## RbMg4Sb3 (P4/mmm)
SevenNet-0 (machine-learned potential) results
formation energy per atom: -0.5 eV per atom

## K3ClBr2 (P-3m1)
HSE06 hybrid DFT results
formation energy per atom: -2.0 eV per atom

## HfZrNbN3 (P3m1)
WC results
remark: doubtful: it includes the strain energy of another functional's geometry
formation energy per atom: -1.9 eV per atom

## Zr2Pt3 (I4/mmm)
r2SCAN meta-GGA results
formation energy per atom: -1.2 eV per atom